Simulation summary

The reaction PH2C(CH3)3(g) → PHC(CH3)3* + H* (dissociative adsorption; PHC(CH3)3 goes to the Ga atom and H to the As atom) at a threefold atom at the trench's edge and the dimer atom that it bears (bare Ga and bare As) on clean (001) surface of GaAs in the β2(2×4) structure (2.55 nm² surface cell) was studied in r²SCAN+rVV10, where its length of the new P-Ga bond in the product equals 2.34 Å and its length of the new H-As bond in the product equals 1.51 Å.

The complex formed by antisite N on the O sublattice and an O vacancy (N_O–V_O) in Si2N2O in Cmc21 (charge +1, atom: N with 2 Si at 1.61 Å, part of the defect) was studied in r2SCAN meta-GGA, where its Bader charge of N (ground state) equals -2.22 e and its change in the Bader charge of N (from the perfect crystal) equals 0.09 e.

The reaction O-H* + MoO2Cl2 → O-MoO2Cl* + HCl at a full inhibitor layer of pyridine (bound by pyridine → pyridine*; 2.1 per nm²) on amorphous SiO2 with 4.1 OH/nm² (at a gas pressure of 10 Pa, in a 1.45 nm² simulation cell) was studied in transition-state theory on rev-vdW-DF2//r²SCAN+rVV10 (remark: not checked against measurements; one patch of a glass that a learned potential made; the slab has a lower form; with estimated vibrations), where its log10 of the net rate per site in s⁻¹, ignoring competing reactions (250 °C) equals -0.6, its log10 of the net rate per site in s⁻¹, ignoring competing reactions (400 °C) equals -0.5 and its log10 of the net rate per site in s⁻¹, ignoring competing reactions (550 °C) equals -0.4.

The reaction O-H* + HfCpCl3 → O-Hf(C5H5)Cl2* + HCl (HfCpCl3 = trichloro(cyclopentadienyl)hafnium) on amorphous Al2O3 with 7.2 OH per nm² (1.11 nm² cell) was studied in HSE06-D3(BJ)//r²SCAN+rVV10 (remark: not checked against measurements; one patch of a glass that a learned potential made; other bonds change too; the slab has a lower form), where its reaction energy (from the separated reactants to the adsorbed products) equals -1.33 eV, its reaction energy (from the separated reactants to the separated products) equals -0.81 eV and its desorption energy of the gaseous product equals 0.52 eV.

Within LAK on r²SCAN geometries, an O atom (bonded to 3 In and 1 Zn; 3.56 Å from the defect) at interstitial H (charge -1; as a hydroxyl; nearest metals In at 2.6 Å, Zn at 2.7 Å, In at 2.7 Å, In at 2.7 Å and Zn at 2.8 Å) in amorphous In-Zn oxide (In:Zn = 2:1) (remark: such values missed their lab check; a learned potential made the glass; it may ionize in a larger cell; metals trap two of the electrons, and in HSE06 such forms are almost never as stable as charge +1) is found to have a quadrupole coupling C_Q of ¹⁷O of -1.69 MHz.

the Zr vacancy on the Si/Zr-terminated (111) surface of CrB-type ZrSi (unreconstructed surface, lowest-energy termination) was studied in r²SCAN + transition-state theory with r²SCAN vibrations (remark: this method missed its lab check on pure metals' adatoms; the path runs obliquely to this direction), where its log10 of the defect's own diffusion coefficient in cm²/s at 300 °C (along [1-10]) equals -26.3, its log10 of the surface mass-transport diffusivity δD in cm³/s at 100 °C (along [1-10], stoichiometric crystal) equals -63.3, its log10 of the surface mass-transport diffusivity δD in cm³/s at 300 °C (along [1-10], stoichiometric crystal) equals -45.0 and its log10 of the surface mass-transport diffusivity δD in cm³/s at 400 °C (along [1-10], stoichiometric crystal) equals -39.9.

Interstitial O (O_i) diffusion in Ti5Si3 in P63/mcm (along [001], the fastest diffusion direction, p(H2O) = p(H2) = 1 bar, assuming a dilute solution and no compound formation) was studied in PBEsol + harmonic transition-state theory on rescaled r²SCAN geometries and vibrations (remark: not checked against measurements; beyond the dilute limit, so only a formal value), where its log10 of the permeability in atoms/(m s) (100 °C) equals 28.2, its log10 of the permeability in atoms/(m s) (400 °C) equals 24.4 and its log10 of the permeability in atoms/(m s) (800 °C) equals 22.8.

Within LAK, Si in place of Al in the a-Al2O3 stack between TiN(001) electrodes, with an added 5.2 O/nm² (interface #1, 2.2 Å from the electrode's outermost atomic layer, first shell of 1 N and 5 O, 8.6×10¹³/cm²) (remark: one site in one model; not checked against measurements) is found to have a formation energy at the electrode's Fermi level (against Si and fcc Al) of 1.81 eV.

AlMe3 adsorbed on bare wurtzite ZnO(10-10) (coverage 0.75 per nm², intact) was studied in HSE06-D3//r²SCAN+rVV10 (remark: not checked against measurements; at best metastable, as a reacted form is lower in r2SCAN+rVV10), where its adsorption energy (against half a free Al2Me6 molecule) equals -2.04 eV.

the gas-phase dissociation TaCl4I → TaCl3I + Cl was studied in r²SCAN-D4//ωB97X-D3(BJ) (remark: not checked against measurements), where its bond dissociation energy at 0 K equals 3.72 eV.

Cr on Hf's site in monoclinic HfO2 in P21/c (charge +1, spin 1/2, about C1 symmetry, nucleus: Cr with 6 O at 1.64 to 2.22 Å, part of the defect and with the most spin) was studied in DD-PBE0 on HSE06 geometries, where its net spin on the atom (in its Voronoi cell) equals 1.185 electrons.

initially bare Si0.5Ge0.5(100), with buckled dimers (p(2×2)), after adsorbing 8.2 Br per nm² (1.23 nm² cell) was studied in r²SCAN+rVV10 (remark: a rebuilt layer, which a real surface needn't reach; one random arrangement of the alloy; this method missed its lab check on level shifts), where its shift of the vacuum level from the unmodified surface (against the potential deep in the slab) equals 0.73 eV.

a free-standing Hf0.5Zr0.5O2 slab (parent phase: antipolar orthorhombic Pbca, orientation: (100), cation layers: 6) (uncapped, strained -1.5% along both in-plane axes, Hf and Zr each occupying every other cation plane, face indexed on a 10.0 × 5.2 × 5.1 Å lattice) was studied in one-shot HSE06 on r²SCAN+rVV10 orbitals and geometries (remark: not checked against measurements), where its surface energy (mean of both faces, relative to the equally strained crystal) equals 1.92 J/m², its energy relative to the bulk monoclinic (P21/c) phase without strain equals 588.7 meV per cation and its energy of the equally strained crystal that it was cut from relative to the bulk monoclinic (P21/c) phase without strain equals 74.0 meV per cation.

Co(CO) adsorbed on Co/Si-terminated CoSi(100) precovered with 13.7 Si per nm² (1.17 nm² cell) was studied in r²SCAN+rVV10//rev-vdW-DF2 (remark: the same calculation in rev-vdW-DF2 missed its lab check on clean surfaces; the energy of spin polarization is rev-vdW-DF2's; the slab's lower magnetic state isn't used), where its change in adsorption energy from the clean surface (positive if weaker) equals -1.21 eV.

Within PBEsol ΔSCF on r²SCAN+rVV10 geometries, an N atom (bonded to 2 N, and to Cu of the surface) of intact adsorbed benzotriazole on bare Cu(111) (coverage 1.14 per nm²) (remark: its lab check passed, but had no case like this) is found to have a core-level N 1s binding energy (from the Fermi level, calibrated to one measured line) of 400.19 eV.

Within transition-state theory on optB88-vdW//r²SCAN+rVV10, the reaction Ru(dmbd)(CO)3 → C9H9O3Ru* + H* (by C-H scission; Ru(dmbd)(CO)3 = tricarbonyl(2,3-dimethylbutadiene)ruthenium) at a full inhibitor layer of 3-hexyne (bound by hexyne → C6H9* + ½ H2; 3.2 per nm²) on clean (0001) surface of ruthenium (at a gas pressure of 10 Pa, in a 1.57 nm² simulation cell) (remark: not checked against measurements; a product has no bond to the surface, and might desorb; assumes that the H is carried off; the inhibitors move aside, over an unknown barrier; with estimated vibrations) is found to have a log10 of the net rate per site in s⁻¹, ignoring competing reactions (150 °C) of -21.3, a log10 of the net rate per site in s⁻¹, ignoring competing reactions (250 °C) of -17.8 and a log10 of the net rate per site in s⁻¹, ignoring competing reactions (350 °C) of -15.3.